First-principles data

Crystal & Symmetry & Case & Functional & Density of electronic states g(E) within roughly 0.2 eV on either side of the Fermi level [states/eV per atom] \\
\hline
rhombohedral ordered W$_{0.5}$Mo$_{0.5}$ & R3 & (10$\bar{1}$0) biaxial strain, ε = -2.4% & AM05 & 0.515 \\
β′-ZnAg & Pm$\bar{3}$m & - & DFT-PBE & 0.250 \\